{"compound": "•Si≡O3 defect near the interface of SiO2 on Si-strained Si0.75Ge0.25(001)", "system": "3.6 Å into the amorphous SiO2 from interface 2, total charge 0, reaction: Si• + NH3 → Si-NH2 + H", "method": "HISS", "remark": "one path at one site in one model; the bonds that change differ from those named; the products have a lower arrangement; not checked against measurements", "energy of the final state relative to the neutral dangling bond alone and NH3 in the gas [eV]": -0.19}